{"compound": "boron antimonide", "system": "free-standing 2D crystal, in-plane strain: +1.2%, biaxial", "method": "HSE06", "EA [eV]": 4.19}
{"compound": "K4SnS4", "space_group": "P-43m", "system": "(001) biaxial strain, ε_∥ = +1.5%, ε_⊥ = 0", "method": "PBEsol+D3(BJ)", "average electron effective mass [m₀]": 0.43}
{"compound": "zinc tin nitride", "space_group": "Pm", "method": "PBEsol", "remark": "doubtful: it includes the strain energy of another functional's geometry", "total energy with respect to the Pna21-ordered phase [meV atom⁻¹]": 53.44}
{"compound": "Ta2WMo2", "space_group": "I4mm", "system": "ε_biax = +1.5% in the (001) plane", "method": "WC", "calculated band gap [eV]": 0.00}
{"compound": "TiSi5N8", "space_group": "I-4", "method": "PET-OMat-S+D3(BJ) (machine-learned potential)", "remark": "without LO-TO splitting", "maximum zone-center phonon frequency (no LO-TO splitting) [1/cm]": 925}
{"compound": "Cs2ZrPCl", "space_group": "P-6m2", "method": "PET-OMat-S (machine-learned potential)", "heat of formation [eV per atom]": -0.87}
{"compound": "wurtzite AlP", "space_group": "P63mc", "method": "rev-vdW-DF2", "transverse wave speed c_T in a polycrystalline solid [km/s]": 4.491, "Debye temperature from elastic constants [K]": 540.7, "experiment": "AlP (F-43m): Debye temperature 687 K (300 K)"}
{"compound": "InGaSiO4", "space_group": "C2/m", "method": "MACE-MPA-0 (machine-learned potential)", "average volume per atom [Å^3/atom]": 14.8}